## BaSrHf2O6 (R3), +0.75% shear strain between [0001] and [11-20]
r2SCAN meta-GGA results
remark: without LO-TO splitting
highest optical phonon frequency at Γ: 674 cm^-1

## Cd2Cl3Br (Pmm2, orthorhombic)
DFT-LDA results
remark: without LO-TO splitting
highest optical phonon frequency at Γ: 254 cm^-1

## MgHg3Te4 (R3m, rhombohedral)
r2SCAN meta-GGA results
remark: without LO-TO splitting
highest optical phonon frequency at Γ: 251 cm^-1

## HfTiPd2W2 (Imm2), +2.25% uniaxial strain along [010], other dimensions held
DFT (PBEsol) results
remark: without LO-TO splitting
highest optical phonon frequency at Γ: 278 cm^-1